Calculated properties

## FeAg (P4/mmm, no. 123)
r2SCAN results
remark: doubtful: it includes the strain energy of another functional's geometry
mixing energy relative to Ag and Fe in the Fm$\bar{3}$m structure: 13.13 meV atom⁻¹

## FeAg$_3$ (Pm$\bar{3}$m, no. 221)
LDA results
remark: not the ground state; doubtful: it includes the strain energy of another functional's geometry
mixing energy relative to Ag and Fe in the Fm$\bar{3}$m structure: 444.3 meV atom⁻¹